a Si dangling bond (backed by three O) near the interface of SiO2 on the polar faces of 4H-SiC, 4.6 Å into the amorphous SiO2 from interface 1, the Si face, (0001), of 4H-SiC against SiO2, total charge 0, reaction: Si-F + H2O → Si-OH + HF | r2SCAN+rVV10 (remark: one path at one site in one model; a higher saddle may be missing; not checked against measurements) | relative energy of the transition structure (zero: neutral passivated defect alone + gaseous H$_{2}$O) 1.03 eV
unsaturated bond on a Si atom bonded to three other Si atoms, close to the interface of Al$_{2}$O$_{3}$ on Si(001), 0.9 Å into the Si from interface 1, the upper (001) face of Si against Al2O3, total charge 0, reaction: Si-H + H2O → Si-OH + H2 | r2SCAN (remark: one path at one site in one model; a route with other bond changes is lower; not checked against measurements) | relative energy of the transition structure (zero: neutral passivated defect alone + gaseous H$_{2}$O) 1.71 eV
germanium dangling bond with two Ge neighbors and one O neighbor, near the interface between Ge(001) and GeO$_{2}$, 0.9 Å into the Ge from interface 1, total charge 0, reaction: Ge-H + H2O → Ge-OH + H2 | RPBE (remark: one path at one site in one model; an end point may not be fully relaxed; more than one step, with one saddle converged; not checked against measurements) | relative energy of the transition structure (zero: neutral passivated defect alone + gaseous H$_{2}$O) 1.74 eV
SiO2 on Si(001) (model 2), Si dangling bond (backed by three Si, a centre of the Pb family) near the interface, 1.2 Å into the Si from interface 2, total charge 0, reaction: Si-H + H2O → Si-OH + H2 | RPBE (remark: one path at one site in one model; a route with other bond changes is lower; not checked against measurements) | relative energy of the transition structure (zero: neutral passivated defect alone + gaseous H$_{2}$O) 2.79 eV
near-interface As dangling bond back-bonded to one Al, one Ga and one In in Al₂O₃/As-terminated In₀.₅Ga₀.₅As(001), 1.0 Å into the In0.5Ga0.5As from interface 2, the lower As-terminated (001) face of In0.5Ga0.5As against Al2O3, total charge 0, reaction: As-H + H2O → As-OH + H2 | HISS (remark: one path at one site in one model; an end point may not be fully relaxed; more than one step, with one saddle converged; not checked against measurements) | relative energy of the transition structure (zero: neutral passivated defect alone + gaseous H$_{2}$O) 1.23 eV
Ga DB backed by three N atoms near the interface of SiO$_{2}$ with the polar faces of GaN, 0.7 Å into the GaN from interface 1, the Ga face, (0001), of GaN against SiO2, total charge 0, reaction: Ga-H + H2O → Ga-OH + H2 | r2SCAN (remark: one path at one site in one model; an end point may not be fully relaxed; more than one step, with one saddle converged; not checked against measurements) | relative energy of the transition structure (zero: neutral passivated defect alone + gaseous H$_{2}$O) 0.86 eV
SiO$_{2}$/Si$_{0.75}$Ge$_{0.25}$(001) strained to Si, Si dangling bond (backed by two Si and one Ge, a centre of the Pb family) near the interface, 0.9 Å into the Si0.75Ge0.25 from interface 1, total charge 0, reaction: Si-H + H2O → Si-OH + H2 | r2SCAN+rVV10 (remark: one path at one site in one model; an end point may not be fully relaxed; not checked against measurements) | relative energy of the transition structure (zero: neutral passivated defect alone + gaseous H$_{2}$O) 1.17 eV | ΔE of the final state (reference: passivated site alone at q = 0 and free H$_{2}$O) -0.63 eV
near-interface Si dangling bond (back bonds: 2 N, 1 O) in Si$_{4}$O$_{5}$N$_{2}$ on Si(001), 4.1 Å into the amorphous Si4O5N2 from interface 1, total charge 0, reaction: Si-Cl + H2O → Si-OH + HCl | r2SCAN+rVV10 (remark: one path at one site in one model; an end point may not be fully relaxed; not checked against measurements) | relative energy of the transition structure (zero: neutral passivated defect alone + gaseous H$_{2}$O) 0.26 eV | ΔE of the final state (reference: passivated site alone at q = 0 and free H$_{2}$O) -0.53 eV
near-interface Si dangling-bond defect (two Ge neighbors, one O neighbor) in HfO$_{2}$/SiO$_{2}$/strained Si$_{0.75}$Ge$_{0.25}$(001) (lattice-matched in plane to Si), 0.4 Å into the Si0.75Ge0.25 from interface 4, the lower (001) face of Si0.75Ge0.25 against SiO2, total charge 0, reaction: Si-F + H2O → Si-OH + HF | HISS (remark: one path at one site in one model; not checked against measurements) | relative energy of the transition structure (zero: neutral passivated defect alone + gaseous H$_{2}$O) 1.18 eV | ΔE of the final state (reference: passivated site alone at q = 0 and free H$_{2}$O) 0.75 eV